Calculations on an O atom (bonded to 1 In and 3 Zn; 2.80 Å from the defect) at interstitial H (charge -1; as H on metal; nearest metals Zn at 1.7 Å, In at 2.3 Å, In at 2.4 Å, In at 2.5 Å and In at 3.0 Å) in amorphous In-Ga-Zn oxide (In:Ga:Zn = 4:1:1) with r2SCAN (remark: such values missed their lab check; a learned potential made the glass; usually not the lowest form at this charge; includes a lasting rearrangement of the glass; the sign means little, as η is near 1) yield a quadrupole coupling C_Q of ¹⁷O of 0.88 MHz and a field-gradient asymmetry η of 0.97.
Calculations on H2S adsorbed on α-quartz SiO2(10-10) with 7.6 vicinal silanols per nm² (coverage 0.76 per nm², intact) with r2SCAN+rVV10 yield a deformation energy of the surface of 0.13 eV, a deformation energy of the adsorbate of 0.00 eV, an interaction energy of the deformed adsorbate and surface of -0.51 eV, a nonlocal dispersion term of the adsorption energy of -0.13 eV, a zero-point energy change on adsorption of 0.06 eV and a highest harmonic wavenumber of the adsorbate of 2692 cm-1.
Calculations on the reaction C3H7Cl2Si* + H* → C3H8 + Cl2Si* at a full inhibitor layer of trichloro(propyl)silane (bound by Si(nPr)Cl3 + H* → SiC3H7Cl2* + HCl; 2.6 per nm²) on amorphous Si3N4 with surface densities of 4.3 NH2 and 4.3 NH per nm² (1.16 nm² cell) with r2SCAN+rVV10 (remark: one patch of a glass that a learned potential made; the slab has a lower form) yield a Bader charge of the reacting N atom at the transition state of -1.83 e, a Bader charge of the reacting H atom at the transition state of 0.30 e, a Bader charge of the reacting Si atom at the transition state of 3.01 e and a Bader charge of the reacting C atom at the transition state of -0.55 e.
Calculations on the etch step (*Si)2SiCl2 → the surface without it + SiCl2(g) (SiCl2 leaving; once the site has reacted with 1 Cl2) on Si0.5Ge0.5(100)-(2×1), with one Cl on each dimer atom (at the Si that starts bonded to Cl at 2.04, Cl at 2.06, Si at 2.33 and Si at 2.33 Å, whose 2.33 Å bond breaks, 1.22 nm² cell) with HSE06-D3(BJ)//r2SCAN+rVV10 (remark: includes the strain of a crowded layer; its k-points omit Γ, so the gap may be too wide; one random arrangement of the alloy) yield a calculated gap of the thin slab with its surface states (before the step) of 1.84 eV, a highest occupied level of the slab (before the step, relative to vacuum) of -6.56 eV, a lowest unoccupied level of the slab (before the step, relative to vacuum) of -4.72 eV, a calculated gap of the thin slab with its surface states (after the step, with any gaseous product gone) of 1.14 eV, a highest occupied level of the slab (after the step, with any gaseous product gone, relative to vacuum) of -6.64 eV and a lowest unoccupied level of the slab (after the step, with any gaseous product gone, relative to vacuum) of -5.51 eV.
Calculations on Be at a substitutional site in Si-I (charge -2, no free-carrier scattering, 1e20 defects/cm³) with PBEsol (partly with r2SCAN force constants) + T-matrix and Boltzmann transport (remark: the same calculation in r2SCAN missed its lab check on dopants that give free carriers) yield a reduction of the lattice thermal conductivity at 300 K of 17 % and an added thermal resistivity at 300 K of 1.6 m K/kW.
With HISS, we obtain for O-vacancy defect near the interface between Al2O3 and Al0.25Ga0.75N(0001) (3.9 Å into the amorphous Al2O3 from interface 2, the N face, (000-1), of Al0.25Ga0.75N against Al2O3, at a site bonded to 4 Al) (remark: one site in one model; the glass itself may hold the carrier; a lower structure may be missing; the same calculation in HSE06 missed its lab check) a transition level above valence band of Al0.25Ga0.75N (+2/0) of 4.52 eV.
Calculations on DB_N (back bonds to two Si) near the Si(110)/SiO2 interface (nitrided SiO2) (0.2 Å into the Si from interface 2, Fermi level at the VBM of Si, against H2 molecules) with HISS (remark: one site in one model; the defect moves or rebonds away from this site; not checked against measurements) yield a formation energy from the H-passivated site (charge +1) of 0.54 eV and a formation energy from the H-passivated site (charge 0) of 1.21 eV.
Calculations on F atom adsorbed on Rh(111) at an O precoverage of 11.9 nm⁻² (1.01 nm² cell) with rev-vdW-DF2 yield a shortest bond from adsorbate F to surface Rh of 1.93 Å.
With transition-state theory on rev-vdW-DF2//r2SCAN+rVV10, we obtain for MoOCl4 adsorbed on a full inhibitor layer of acetylacetone (enol) (bound by Hacac → C5H7O2* + ½ H2; 3.3 per nm²), less one molecule per cell, on clean Mo(110) surface (1.54 nm² cell) (remark: not checked against measurements; with estimated vibrations) a Arrhenius activation energy of molecular desorption (400 °C) of 3.22 eV, a log10 of the rate constant of molecular desorption in s⁻¹ (250 °C) of -13.5, a log10 of the rate constant of molecular desorption in s⁻¹ (400 °C) of -6.6 and a log10 of the rate constant of molecular desorption in s⁻¹ (550 °C) of -2.2.
Calculations on a Zn atom (bonded to 5 O; 3.94 Å from the defect) at an O vacancy holding one H (charge -1; as H on metal; the missing O was bonded to 2 In and 1 Ga; nearest metals In at 1.4 Å, In at 2.1 Å, Ga at 2.7 Å, Ga at 3.2 Å and Zn at 3.2 Å) in low-density a-InGaZnO4 (ρ = 5.53 g/cm³) with r2SCAN (remark: not checked against measurements; a learned potential made the glass; it may ionize in a larger cell; metals trap two of the electrons, and in HSE06 such forms are almost never as stable as charge +1; without the cell's charged background, about 0.2 eV higher per unit of positive charge; with the core hole its sign may differ) yield an initial-state Zn 1s binding-energy shift (relative to its element's mean in the defect-free film) of -0.47 eV and an initial-state Zn 1s binding-energy shift (relative to the same atom without the defect) of 0.07 eV.
Calculations on CCCHCHCC on Al/Ni-terminated NiAl(110) with RPBE//rev-vdW-DF2 (remark: the same calculation in rev-vdW-DF2 missed its lab check) yield a formation energy (against CH4(g) and H2(g)) of 10.67 eV.
With transition-state theory on optB88-vdW//r2SCAN+rVV10, we obtain for the reaction Ru(PhEt)(Et-chd) → Ru(PhEt)* + Et-chd* (Ru(PhEt)(Et-chd) = (1-ethyl-1,4-cyclohexadiene)(ethylbenzene)ruthenium) at a full inhibitor layer of acetic acid (bound by AcOH → C2H3O2* + ½ H2; 7.6 per nm²) on clean Ru(0001) surface (1.57 nm² cell, gas at 10 Pa) (remark: not checked against measurements; a structure isn't fully relaxed; a surface atom is drawn up, over an unknown barrier; from a constrained structure, not a true saddle; its electronic state is in doubt; with estimated vibrations) a log10 of the rate constant of the reaction from the adsorbed state in s⁻¹ (250 °C) of -42.7.
With B2GP-PLYP-D3(BJ)//ωB97X-D3(BJ), we obtain for gaseous SiFCl2I (name: dichlorofluoroiodosilane) (remark: not checked against measurements) an adiabatic electron affinity of 1.05 eV and an anion vertical detachment energy of 2.69 eV.
With PBEsol, we obtain for CaPd3O4 in #223 (r2SCAN structure) (remark: it has a gap, or nearly one, in some functional, so may be no metal) a mean Fermi velocity of 2.22 ×10⁵ m/s.
With r2SCAN+rVV10//rev-vdW-DF2, we obtain for the reaction HI* → H* + I* on Ni/Si-terminated NiSi(010) (axes b < a < c) (remark: the same calculation in rev-vdW-DF2 missed its lab check; no saddle was found on the path) an energy of the proposed path's top above the adsorbed reactant of 0.05 eV and an energy of the proposed path's top relative to the gas-phase reactant of -0.42 eV.
Calculations on a vacancy on the N sublattice of wurtzite AlN in #186 (charge +3) with PBEsol (remark: a lower structure may have been missed; this charge state may not be the stable one) yield a distance from the vacant site to Al (the 3 nearest Al) of 2.26 Å and a distance from the vacant site to Al (the 4th nearest Al) of 2.55 Å.
With ωB97M-V//r2SCAN+rVV10, we obtain for the reaction [C2H5O]* + Mo(cht)(CO)3 → [C2H5O]Mo(cht)(CO)2* + CO (Mo(cht)(CO)3 = tricarbonyl(cycloheptatriene)molybdenum) at a full inhibitor layer of ethanol (bound by EtOH + OH* → C2H5O* + H2O; 5.4 per nm²) on a-Al2O3 with a surface OH coverage of 7.2 per nm² (1.11 nm² cell) (remark: not checked against measurements; a spectator ligand has slipped on or left its metal; an unconfirmed saddle; one patch of a glass that a learned potential made; the slab has a lower form) a transition-state energy (relative to the separated reactants) of 1.51 eV and an activation barrier (from the adsorbed state) of 2.28 eV.
With r2SCAN+rVV10 on rescaled rev-vdW-DF2 geometries, we obtain for one ruthenium atom incorporated on the aluminum sublattice of IrAl at 2.2 Å below the Al/Ir-terminated (110) face (remark: the same calculation in rev-vdW-DF2 missed its lab check on pure metals) a substitution energy (Ru taken from solid Ru, Al returned to solid Al) of 4.02 eV and a segregation energy (from the like site 4.4 Å deep, negative if this site is favored) of -0.40 eV.
Calculations on a surface Al atom (bonded to 6 Ru and 4 Al, and to Cl and Si of the adsorbate; level with the adsorbate-free surface's top heavy atom) beside reacted SiCl2 (split into ClSi (on Al and Ru) and Cl (on Al and Ru)) on bare RuAl(110) (coverage 1.00 per nm²) with r2SCAN ΔSCF on r2SCAN+rVV10 geometries (remark: its lab check passed, but had no case like this; other products may be lower) yield a core-level Al 2p3/2 binding-energy shift (relative to the substrate's own line) of 1.00 eV, an initial-state part of the Al 2p3/2 shift (relative to the substrate's own line) of 1.02 eV and a final-state (screening) part of the Al 2p3/2 shift (relative to the substrate's own line) of -0.02 eV.
Calculations on a neutral V atom interacting with a neutral Hf atom in vacuum (lowest electronic state found, relative to the separate atoms) with scalar-relativistic CCSD(T) (remark: not checked against measurements) yield an interaction energy (0.35 Å apart) of 6143.8 eV, an interaction energy (0.4 Å apart) of 4174.7 eV, an interaction energy (0.45 Å apart) of 2895.7 eV, an interaction energy (0.5 Å apart) of 2061.3 eV, an interaction energy (0.6 Å apart) of 1114.1 eV and an interaction energy (0.7 Å apart) of 627.8 eV.
Calculations on the gas-phase oxidative addition CoCp(CO) + HI → CoHCpI(CO) with ωB97M-V//ωB97X-D3(BJ) (remark: this method missed its lab check on activation energies) yield an activation enthalpy at 298 K (from separated reactants, triplet path) of -6.1 kJ/mol.
Calculations on bilayer SnS2 (antiparallel, midway between AbC AcB and AbC BaC) (at -2% biaxial strain, sites lettered from the bottom, anions in capitals) with LDA (remark: not checked against measurements) yield an energy relative to AbC AcB stacking of 18.71 meV per unit cell and an interlayer spacing between the facing atomic planes of 2.991 Å.
Calculations on the Si–Si bond-breaking reaction in H2O solution between the F⁻ anion and an edge SiF2-Si unit of the H-saturated Si10 cage representing a silicon (100) facet (3 further explicit waters, etchant at 1 mol/L, associative path) with PBE0-D3(BJ)/SMD//B3LYP-D4 (remark: this method missed its lab check) yield a Gibbs energy of the reactant complex relative to the separated reactants (25 °C) of 34.2 kJ/mol, a Gibbs energy of the first intermediate relative to the separated reactants (adduct, 25 °C) of 4.7 kJ/mol, a Gibbs energy of the second transition state relative to the separated reactants (Si-O forms and Si-Si breaks, 25 °C) of 51.7 kJ/mol, a Gibbs energy of the second intermediate relative to the separated reactants (with the bond broken and a new group on the center, 25 °C) of 32.8 kJ/mol, a Gibbs energy of the third transition state relative to the separated reactants (H transfer, 25 °C) of 33.9 kJ/mol and a Gibbs energy of the product complex relative to the separated reactants (25 °C) of -74.3 kJ/mol.
Calculations on a Pca2_1 Hf0.5Zr0.5O2 (010) slab in vacuum (6 cation layers) (polar axis c, Hf and Zr in alternate planes, with 2 H2O taken up on each face per 27 Å² cell) with one-shot HSE06 on r2SCAN+rVV10 orbitals and geometries (remark: this method missed its lab check; sensitive to the arrangement of H; the k-mesh can miss a band edge) yield an ionisation energy (from the bulk band edge, mean of both faces) of 7.76 eV.
With PBEsol, we obtain for the band of the bend of OH bonded to two Hf (the 2nd highest in wavenumber of 3 such; one mode per cell) at the reacting site after the step O-H* + MoO2Cl2 → O-MoO2Cl* + HCl on hydroxylated m-HfO2(-111) with 2.3 terminal and 2.3 bridging OH groups per nm² (1.3 nm² cell) (remark: such values missed their lab check in r2SCAN+rVV10; the product may have lower forms) a harmonic wavenumber of 886 cm-1.
With r2SCAN + T-matrix and Boltzmann transport, we obtain for substitutional N on the P site in c-BP (neutral) (remark: this method missed its lab check) a lattice thermal conductivity at 300 K (1e17 defects/cm³) of 473 W/(m K), a lattice thermal conductivity at 300 K (1e18 defects/cm³) of 471 W/(m K), a lattice thermal conductivity at 300 K (1e19 defects/cm³) of 455 W/(m K), a lattice thermal conductivity at 300 K (1e20 defects/cm³) of 364 W/(m K) and a lattice thermal conductivity at 300 K (1e21 defects/cm³) of 188 W/(m K).
With r2SCAN+rVV10//rev-vdW-DF2, we obtain for the reaction Ti(CH3)Cl3* + Si* → Ti(CH3)Cl2* + SiCl* on Si-terminated C54-TiSi2(111) (remark: the same calculation in rev-vdW-DF2 missed its lab check; the surface itself rearranges; the barrier may be too low, as DFT didn't follow the whole path) an activation barrier from the separately adsorbed reactants of 0.54 eV.
Calculations on near-interfacial V_O defect containing 2 added H atoms, a-Al2O3 on a-InGaZn4O7 (0.2 Å into the amorphous Al2O3 from interface 1) with r2SCAN (remark: one site in one model; a metastable level in HSE06; the same calculation in HSE06 missed its lab check) yield a transition level above valence band of amorphous InGaZn4O7 (+1/0) of 0.12 eV.
With HSE06 ΔSCF on r2SCAN geometries, we obtain for an O self-interstitial complexed with a H interstitial defect in cubic In2O3 (charge +1, atom: In with 7 O at 2.12 to 2.35 Å, 2.2 Å from the defect) (remark: such values missed their lab check, which had only other elements) a core-level In 3d binding-energy shift (relative to the same site in the perfect crystal) of 0.74 eV and a core-level In 3d binding-energy shift (relative to the mean over In's sites in the perfect crystal) of 0.76 eV.
Calculations on the O site occupied by C in a stack of amorphous SiO2 between two TiN(001) contacts with an extra 1.7 O per nm² (2.7 Å from the electrode's outer plane at interface 1, at a site bonded to 2 Si + 1 Ti, 8.6×10¹³ per cm²) with HSE06 (remark: one site in one model; the defect moves or rebonds away from this site; includes another atom's leaving its site; another form of the defect shifts it differently; only its sign was checked against measurements) yield a shift of the electron barrier (positive if the effective work function rises) of 0.57 eV.
Calculations on one Ar atom in amorphous Nb2O5 (at one cell's bottleneck, in a ring of 7 Nb and 7 O atoms, centred 1.84 Å from the nearest atom of the undisturbed glass, closest contact Ar to O 2.46 Å, at the transition state) with r2SCAN+rVV10 (remark: a learned potential made the glass; bonds of the glass change) yield a Bader charge of Ar of 0.02 e, a largest displacement of an atom of the glass of 0.75 Å and a strain energy of the glass of 1.53 eV.
Calculations on a C atom (bonded to H and 2 O) of intact adsorbed HCOOH on clean (101) face of TiO2 in the anatase structure (coverage 0.86 per nm²) with PBEsol ΔSCF on r2SCAN+rVV10 geometries (remark: not checked against measurements; less sure, as electrons probably drifted into a level that the hole pulls down) yield a core-level C 1s binding-energy shift (relative to C bonded to H and 2 O in gaseous HCOOH) of -0.92 eV.